First-principles data

Calculations on Pt2NbGa (P63/mmc) with r2SCAN yield a mean Bader basin volume V_Bader of Pt of 19.9 Å3, a mean Bader basin volume V_Bader of Nb of 13.6 Å3 and a mean Bader basin volume V_Bader of Ga of 12.2 Å3. With r2SCAN, we obtain for ScPtAl2 (Cmcm) a mean Bader basin volume V_Bader of Sc of 11.6 Å3, a mean Bader basin volume V_Bader of Pt of 35.4 Å3 and a mean Bader basin volume V_Bader of Al of 11.1 Å3. Calculations on Ba2CoSi2O7 (P-421m) with r2SCAN+U yield an average cobalt spin moment with its induced spin polarisation included of 3 μ_B. With r2SCAN, we obtain for LaPd6In (P4/mmm) a DOS at the Fermi level of 0.36 per eV per atom. With r2SCAN, we obtain for La2VAgN (P4/mmm) a hyperbolic spectral bandwidth Δ(ħω) of 0.00 eV and a mean interband ε″ (800–2500 nm) of 23. Calculations on C12H8Hg2I4N6 (P-1) with r2SCAN+rVV10 yield a first-neighbor distance r(C–H) of 1.08 angstrom, a closest N–N contact distance of 1.31 angstrom, a first-neighbor distance r(C–N) of 1.33 angstrom, a first-neighbor distance r(Hg–N) of 2.49 angstrom and a first-neighbor distance r(Hg–I) of 2.71 angstrom. Calculations on NaCaCuF6 (P-31c) with r2SCAN yield a hole effective mass along c of 21 m₀. Calculations on Cs2NaGaCl6 (P-3m1) with r2SCAN+rVV10 yield a first-neighbor distance r(Ga–Cl) of 2.39 angstrom, a first-neighbor distance r(Na–Cl) of 2.68 angstrom and a first-neighbor distance r(Cs–Cl) of 3.58 angstrom. With HSE06, we obtain for Cs5TaS4Br2 (Amm2) a calculated bandgap energy of 3.99 eV. With r2SCAN, we obtain for KNaMnH9 (Pnma) an avg. Bader charge (K) of 0.84 e, an avg. Bader charge (Na) of 0.87 e, an avg. Bader charge (Mn) of 0.75 e and an avg. Bader charge (H) of -0.27 e. Calculations on KAgAlF6 (C2) with r2SCAN yield a me*[010] of 8.6 m₀ and a conduction-band effective mass 8° off the bc-plane normal of 16 m₀. Calculations on Pd2Au5Zn5 (C2/m) with r2SCAN yield an EFG Vzz (Pd) of 3.68 ×10²¹ V/m², an asymmetry parameter of the electric field gradient at Pd of 0.08, an absolute value of the nuclear quadrupole coupling constant of palladium of 58.7 MHz and a highest NQR transition frequency for Pd of 17.6 MHz. With r2SCAN, we obtain for BaGe2O5 (Cmce) a compression modulus of 113 GPa. With r2SCAN+rVV10, we obtain for Tl5In2GaSe8 (P-42m) a cell volume per atom of 27.5 A^3/atom. With r2SCAN, we obtain for KPr2TaO6 (C2/m) an EFG Vzz (K) of 2.23 ×10²¹ V/m², an asymmetry parameter of the electric field gradient at K of 0.59, an absolute value of the nuclear quadrupole coupling constant of potassium of 3.26 MHz, a highest NQR transition frequency for K of 1.72 MHz, an EFG Vzz (Ta) of 22.5 ×10²¹ V/m² and an asymmetry parameter of the electric field gradient at Ta of 0.08. Calculations on Cu2CrS4 (Imma) with r2SCAN yield a largest spin magnetic moment in an atom-centered sphere of 2.54 μ_B and an altermagnetic stabilisation energy, min E_other − min EAM of -43 meV per magnetic atom. With r2SCAN shifted to the HSE06 gap, we obtain for Ti2Ni2GaBi (I-42d) a refractive index at 589 nm (E ⊥ c) of 4.73 and a refractive index at 589 nm for light polarized along c of 4.03. With r2SCAN, we obtain for Hf2PN (P63/mmc) a hafnium 5d occupation number per atom of 2.8, a normalized first moment of the occupied Hf 5d projected density of states about EF of -3.88 eV, a phosphorus 3p occupation number per atom of 3.8, a normalized first moment of the occupied P 3p projected density of states about EF of -3.94 eV, a nitrogen 2p occupation number per atom of 4.1 and a normalized first moment of the occupied N 2p projected density of states about EF of -5.78 eV. Calculations on C8H20Br2N2 (P21/c) with r2SCAN+rVV10 yield a cell volume per atom of 8.5 A^3/atom. Calculations on Sr5Si7 (P-62m) with r2SCAN yield an ε1 at 633 nm of 8.9 and an imaginary part of the dielectric constant at a wavelength of 633 nm of 8.5. Calculations on HfZrCo4B4 (P4/mmm) with r2SCAN yield a DOS at the Fermi level of 0.32 per eV per atom. With r2SCAN+U, we obtain for Mn2Nb3VO12 (Pc) a formation energy per atom of -2.72 eV atom⁻¹. With r2SCAN, we obtain for Ca2Pd4Ge3Si (P-4m2) a DOS at the Fermi level of 0.44 per eV per atom. Calculations on Ba2TiTaO6 (Immm) with r2SCAN+U yield a barium 5p occupation number per atom of 5.9, a normalized first moment of the occupied Ba 5p projected density of states about the VBM of -12.81 eV, a titanium 3d occupation number per atom of 2.1, a normalized first moment of the occupied Ti 3d projected density of states about the VBM of -3.36 eV, a tantalum 5d occupation number per atom of 2.4 and a normalized first moment of the occupied Ta 5d projected density of states about the VBM of -5.83 eV.